Task: estimate the r²SCAN+rVV10 result for single hafnium adatom on a suspended pristine graphene membrane (TS for passing through the sheet) (remark: the spin state depends on the k-mesh).
Answer: Hirshfeld magnetic moment of Hf 0.14 μB and spin moment of the whole cell (N↑ − N↓) 2 μB

Q: What does r²SCAN+rVV10 give for one Hf atom on free-standing pristine monolayer 1H-MoTe2 (at the transition state for passing through) (remark: the spin state depends on the k-mesh; the top is a crossing of two electronic states)?
A: The Hirshfeld magnetic moment of Hf is 0.98 μB and the spin moment of the whole cell (N↑ − N↓) is 2 μB.

Task: estimate the r²SCAN+rVV10 result for single Hf atom on freestanding 1T-SnS2 monolayer with one S vacancy in the top S layer (TS for passing through the sheet) (remark: the highest hop lies on one face, not in the crossing).
Answer: Hirshfeld magnetic moment of Hf 0.00 μB and spin moment of the whole cell (N↑ − N↓) 0 μB